crystal	case	theory	remark	result
dissociation of adsorbed SiCl4 into adsorbed SiCl3 and adsorbed Cl on the Si-terminated (111) surface of CoSi2 precovered with 3.4 ethylcyclopentadienyl (EtCp) per nm²	A = 1.49 nm²	RPBE//rev-vdW-DF2	the layer has a lower arrangement that the search missed; the barrier may be too low, as DFT didn't follow the whole path	energy of the transition state relative to the gas-phase reactant 2.77 eV
amorphous In-Ga-Zn oxide (In:Ga:Zn = 2:1:3)	hydroxyl's H at interstitial H (charge -1; with two electrons trapped on metals)	LAK on r2SCAN geometries	such values missed their lab check, which had only other elements; a learned potential made the glass; most sites may ionize in a larger cell; some sites aren't minima in HSE06; most sites include a lasting rearrangement of the glass; most sites are probably less stable than at charge +1	size of the quadrupole coupling C_Q of ²H (mean over 29 sites) 0.214 MHz; size of the quadrupole coupling C_Q of ²H (lowest of 29 sites) 0.082 MHz; size of the quadrupole coupling C_Q of ²H (highest of 29 sites) 0.305 MHz; scatter (1σ) of the size of the quadrupole coupling C_Q of ²H (over 29 sites) 0.062 MHz; size of the quadrupole coupling C_Q of ²H (mean over the 5 sites where its O is bonded to 2 In and 1 Zn) 0.197 MHz; size of the quadrupole coupling C_Q of ²H (mean over the 6 sites where its O is bonded to 1 In and 2 Zn) 0.251 MHz
gaseous LaOCl	name: chlorooxolanthanum	binary-encounter-Bethe (BEB) theory on G0W0 levels//ωB97X-D3(BJ)	not checked against measurements	total electron-impact ionization cross section at 10 eV 0.184 Å²; total electron-impact ionization cross section at 12 eV 1.39 Å²; total electron-impact ionization cross section at 15 eV 3.47 Å²; total electron-impact ionization cross section at 20 eV 6.06 Å²; total electron-impact ionization cross section at 30 eV 9.21 Å²; total electron-impact ionization cross section at 50 eV 11.8 Å²
clean (110) facet of NiAl	ordered monolayer of the phosphonic acid C11H25O4P (R-PO(OH)2 → RPO3H* + ½ H2, R = 11-hydroxyundecyl), areal density 3.46 nm⁻², 2-molecule supercell	rev-vdW-DF2	this kind of calculation missed its lab check; such changes were mostly too negative	change in work function on coating -1.21 eV
amorphous Ga-Zn-O with Ga:Zn = 1:1	Zn atom (with a share of the trapped electrons; neighbours O at 1.90 and 2.01 Å; nearest metal Zn at 2.38 Å; 1.88 Å from the defect) at an O vacancy (charge 0; the missing O was bonded to 4 Zn; nearest metals Zn at 1.8 Å, Zn at 1.8 Å, Zn at 1.9 Å, Zn at 3.0 Å and Ga at 3.3 Å)	r2SCAN ΔSCF	not checked against measurements; a learned potential made the glass	core-level Zn 2p binding-energy shift (relative to its element's mean in the defect-free film) 0.16 eV
Gd-doped Pbcn HfO2 (6.25 cat.% Gd) with compensating O vacancies on 1.56% of O sites	in-plane lattice fixed to the polar phase's (111) plane at +2% biaxial strain, most stable orientation of this phase, one Hf30Gd2O63 special quasirandom structure	DFT (PBEsol)	not checked against measurements	shortest edge of the pseudocubic cell 5.038 Å; middle edge of the pseudocubic cell 5.198 Å; longest edge of the pseudocubic cell 5.499 Å
4H-SiC	Zn substituting for Si, Si_h site, net magnetic moment 3 μB when the charge is +1 and 2 μB when it is 0	DD-r2SCAN	the spin is unsure	transition level above valence band (+1/0) 0.36 eV; transition level below conduction band (+1/0) 3.15 eV
Zn at the Σ9 (114)[1-10] symmetric tilt grain boundary in fcc Ir	occupying Ir lattice sites, 0.8 solutes per nm²	PBEsol + Landauer transport	the same calculation in r2SCAN missed its lab check on pure metals' clean boundaries; a lower structure may exist; may not be converged	specific resistance added to the clean boundary's 0.026 fΩ m²; specific resistance 0.569 fΩ m²; mean electron reflection probability 54.0 %; Landauer conductance per area 0.9486 ×10¹⁵ S/m²